Calculated properties

Calculations on In4BSb2As3 (R3m) with SCAN+rVV10 (remark: doubtful: it includes the strain energy of another functional's geometry) yield a formation energy of 0.11 eV per atom.